VNICl3 (P-1, triclinic), sheet, 1-layer-thick film
functional: r2SCAN+D3(BJ)
cleaving energy: 0.20 J m-2

WSTe (R3m, rhombohedral), sheet, 1-layer-thick film
functional: PET-MAD-S 1.6+D3(BJ) (machine-learned potential)
cleaving energy: 0.42 J m-2